With BEEF-vdW, we obtain for Pb4SiGe5 [Cm] a formation energy of 0.3 eV per atom.

With DFT-r2SCAN, we obtain for hexagonal CaRhAl [P-62m] a formation energy of -0.7 eV per atom.

With PET-OMat-S (machine-learned potential), we obtain for tetragonal CaCd2Ag2 [I4/mmm] a formation energy of -0.2 eV per atom.

Calculations on trigonal Ba2H3Br [P-3m1] with mBEEF yield a formation energy of -1.2 eV per atom.

With PET-MAD-S 1.6 (machine-learned potential), we obtain for Zr3RhSi3Ge2 [P-62m] a formation energy of -0.6 eV per atom.

Calculations on Ti2NbSn [Fm-3m] with DFT-HSE06 (remark: doubtful: it includes the strain energy of another functional's geometry) yield a formation energy of -0.3 eV per atom.

With DFT-PBEsol, we obtain for monoclinic ordered GaP0.625Sb0.375 [Pm] a formation energy of -0.2 eV per atom.

Calculations on tetragonal MgRh2In [P4/mmm] with DFT-PBEsol yield a formation energy of -0.5 eV per atom.